Simulation summary

HSE06 hybrid DFT predicts that zinc-blende CdSe (F-43m, No. 216) (+2% uniaxial deformation along [110], cell otherwise fixed) has a calculated E_gap of 1.42 eV. In the lab, unstrained CdSe (zincblende, F-43m) shows a band gap of 1.7 eV (300 K).

PET-OMat-S (machine-learned potential) predicts that RbHS (R3m, No. 160) (at p = 3 GPa) has a V/N of 22.7 Å³ per atom.

TM predicts that Zr4CN3 (Pmmm, No. 47) has a density of states within about 0.2 eV of the Fermi energy of 0.319 states/eV per atom.

HSE06 hybrid DFT predicts that MoNi2 (P6/mmm, No. 191) has a V/N of 11.8 Å³ per atom.

SevenNet-0 (machine-learned potential) gives Ni3Au2Bi (P-6m2, No. 187) an elastic stiffness coefficient c44 of 25.40 GPa, a ν (Hill average) of 0.376, a speed of sound (longitudinal, polycrystalline) of 3.521 km/s, a transverse wave speed c_T in a polycrystalline solid of 1.567 km/s and a θ_D from elastic constants of 205.4 K.

DFT-LDA predicts that InGaS2Se (Cmc21, No. 36) (remark: doubtful: it includes the strain energy of another functional's geometry) has a formation energy from the elements of -0.66 eV/atom.

DFT (PBEsol) gives Ti2ZnAl (P4/mmm) (remark: without LO-TO splitting) a top zone-centre optical mode of 314 1/cm.

r2SCAN meta-GGA gives CsLiMnTe2 (I-4m2, No. 119) (biaxial ε_∥ = -1.6%, (001) plane) (remark: not the ground state) a V/N of 32.5 Å³ per atom.

HSE06 hybrid DFT gives LaRhPb3 (I4mm, No. 107) a density of states within about 0.2 eV of the Fermi energy of 0.296 states/eV per atom.

r2SCAN+D3(BJ)-ATM predicts that In2GaAl3P6 (P31m) has a formation energy from the elements of -0.55 eV/atom.

r2SCAN meta-GGA gives Cd5S3Se2 (I-4m2) (+1% uniaxial strain along [001]) a lowest q = 0 optical phonon frequency ν_opt (minus sign if imaginary) of 35.94 1/cm.

r2SCAN+D3(BJ)-ATM predicts that Zn2ScAl3O8 (R-3m) has a V/N of 9.9 Å³ per atom.

OFR2 gives Ti2SSeTe2 (P3m1) (-1.2% biaxial strain in the (0001) plane) a density of states within about 0.2 eV of the Fermi energy of 0.427 states/eV per atom.

HSE06 hybrid DFT gives alpha-MoO3 (Pnma) a calculated E_gap of 0.98 eV. In the lab, MoO3 (Pnma) shows a band gap of 3.05 eV (orthorhombic layer structure, Pbnm, 298 K).

HSEsol gives Ti2ZnSn (P4/mmm) a compression modulus of 127 GPa.

PET-OMat-S (machine-learned potential) gives NbV5 (Cmmm) a V/N of 14.3 Å³ per atom.